First-principles data

Q: What does r2SCAN+rVV10//rev-vdW-DF2 give for the reaction Mo((CH3)3CN)2(N(CH3)2)2(g) + 4 N2H4(g) → Mo(s) + 12 HCN(g) + 17 H2(g) (remark: this method missed its lab check, putting depositions too far uphill)?
A: The reaction energy (electronic) is 22.83 eV, the thermodynamic driving force as ΔG of reaction at 200 °C, each gas at 1 bar is 2.59 eV, the thermodynamic driving force as ΔG of reaction at 300 °C, each gas at 1 bar is -0.70 eV and the thermodynamic driving force as ΔG of reaction at 400 °C, each gas at 1 bar is -4.03 eV.

Task: estimate the rev-vdW-DF2 result for the reaction Ru(CH2CHCHCH2)(PhEt)(g) + 8/7 chd(g) → Ru(s) + PhEt(g) + 38/21 C6H6(g) + 15/7 H2(g) (PhEt: ethylbenzene, chd: 1,3-cyclohexadiene) (remark: this method missed its lab check, putting depositions too far uphill).
Answer: reaction energy (electronic) -1.56 eV, thermodynamic driving force as ΔG of reaction at 200 °C, each gas at 1 bar -3.70 eV, thermodynamic driving force as ΔG of reaction at 300 °C, each gas at 1 bar -4.06 eV and thermodynamic driving force as ΔG of reaction at 400 °C, each gas at 1 bar -4.42 eV